Simulation summary

Crystal, Case, Theory, Remark, Initial-state Zn 1s core-level binding energy shift relative to the Zn average in the defect-free film [eV], "ΔEB(Zn 1s, initial state) with respect to the same site in the defect-free cell [eV]"
amorphous Ga-Zn-O with Ga:Zn = 1:2, "Zn atom (with a share of the trapped electrons; neighbours O at 2.03 and 2.05 Å; nearest metal Zn at 2.64 Å; 2.63 Å from the defect) at interstitial H (charge -1; as a hydroxyl; nearest metals Zn at 2.4 Å, Zn at 2.6 Å, Zn at 2.6 Å, Zn at 2.6 Å and Zn at 2.7 Å)", r2SCAN, "not checked against measurements; a learned potential made the glass; metals trap two of the electrons, and in HSE06 such forms are almost never as stable as charge +1; includes a lasting rearrangement of the glass; without the cell's charged background, about 0.2 eV higher per unit of positive charge; with the core hole its sign may differ", 0.94, 0.01
amorphous In-Zn-O with In:Zn = 1:3, "Zn atom (bonded to 4 O; 3.19 Å from the defect) at an O vacancy holding one H (charge -1; as H on metal; the missing O was bonded to 1 In and 3 Zn; nearest metals Zn at 1.3 Å, In at 2.0 Å, Zn at 2.1 Å, Zn at 2.3 Å and Zn at 3.1 Å)", r2SCAN, "not checked against measurements; a learned potential made the glass; it may ionize in a larger cell; metals trap two of the electrons, and in HSE06 such forms are almost never as stable as charge +1; without the cell's charged background, about 0.2 eV higher per unit of positive charge; with the core hole its sign may differ", 0.01, 0.05
amorphous In-Zn-O with In:Zn = 1:2, "Zn atom (bonded to 4 O; 2.37 Å from the defect) at interstitial H (charge +1; as a hydroxyl; nearest metals Zn at 2.4 Å, Zn at 2.4 Å, Zn at 2.5 Å, Zn at 2.6 Å and In at 2.8 Å)", r2SCAN, "not checked against measurements; a learned potential made the glass; without the cell's charged background, about 0.2 eV higher per unit of positive charge; with the core hole its sign may differ", 0.13, 0.34
amorphous In-Zn-O with In:Zn = 1:5, "Zn atom (bonded to 4 O and 1 H; to 5 O without the defect; 1.70 Å from the defect) at an O vacancy holding one H (charge -1; as H on metal; the missing O was bonded to 4 Zn; nearest metals Zn at 1.7 Å, Zn at 1.8 Å, Zn at 1.9 Å, Zn at 2.1 Å and Zn at 3.2 Å)", r2SCAN, "not checked against measurements; a learned potential made the glass; it may ionize in a larger cell; metals trap two of the electrons, and in HSE06 such forms are almost never as stable as charge +1; without the cell's charged background, about 0.2 eV higher per unit of positive charge; with the core hole its sign may differ", 0.23, 0.33
amorphous Ga-Zn-O with Ga:Zn = 1:5, "Zn atom (bonded to 3 O and 1 H; to 4 O without the defect; 1.61 Å from the defect) at an O vacancy holding one H (charge +1; as H on metal; the missing O was bonded to 4 Zn; nearest metals Zn at 1.6 Å, Zn at 2.0 Å, Zn at 2.1 Å, Zn at 2.9 Å and Zn at 3.5 Å)", r2SCAN, "not checked against measurements; a learned potential made the glass; without the cell's charged background, about 0.2 eV higher per unit of positive charge; with the core hole its sign may differ", 0.58, 0.43
amorphous Ga-Zn-O with Ga:Zn = 2:1, "Zn atom (bonded to 5 O; to 6 O without the defect; 3.60 Å from the defect) at an O vacancy holding one H (charge +1; as H on metal; the missing O was bonded to 3 Ga; nearest metals Ga at 1.7 Å, Ga at 2.1 Å, Ga at 3.0 Å, Ga at 3.0 Å and Zn at 3.1 Å)", r2SCAN, "not checked against measurements; a learned potential made the glass; without the cell's charged background, about 0.2 eV higher per unit of positive charge; with the core hole its sign may differ", 0.01, -0.02